crystal	space group	system	functional	remark	result
Co4FeIr (110) surface	Pmmm	film thickness 8.2 Å	r²SCAN	not the ground state	density of states within about 0.2 eV of the Fermi level 0.842 states/eV per atom; spin polarisation near the Fermi level -61.69 %; largest spin moment on one atom 2.993 μB
Al8Ru	-	slab model of the (100) surface, ≈13-Å-thick layer, film plane {110} in the underlying cubic frame, outermost Al exchanged for Ga	LDA	-	density of states within about 0.2 eV of the Fermi level 0.429 states/eV per atom
GeMoO2	R-3m	-	HSE06	-	density of states within about 0.2 eV of the Fermi level 0.262 states/eV per atom; mean Fermi velocity 6.831 10⁵ m/s
AlPd4 (001) surface	P2_13	film thickness 13.2 Å	HSE06	-	density of states within about 0.2 eV of the Fermi level 0.255 states/eV per atom
RhCo2Pt	-	(100) film, about 7 Å thick, with Ni for the outermost Co	HSE06	-	density of states within about 0.2 eV of the Fermi level 0.346 states/eV per atom; spin polarisation near the Fermi level -14.67 %; largest spin moment on one atom 2.344 μB
N6TiY5 (010) surface	C2/m	film thickness 15.1 Å	LDA	-	density of states within about 0.2 eV of the Fermi level 0.242 states/eV per atom
CaLa2Mg (110) surface	P4mm	film thickness 5.2 Å	PBEsol	-	density of states within about 0.2 eV of the Fermi level 1.448 states/eV per atom
Fe3Ni5 (11-20) surface	R3m	film thickness 4.9 Å	N12	-	density of states within about 0.2 eV of the Fermi level 1.412 states/eV per atom; spin polarisation near the Fermi level -74.22 %; largest spin moment on one atom 2.771 μB